C3H7CoNO7 in P212121 by r²SCAN+U+rVV10 → computed bandgap energy 3.71 eV
Li3Y3ZrTe8 in R-3m, no. 166 by r²SCAN+rVV10 → computed bandgap energy 0.82 eV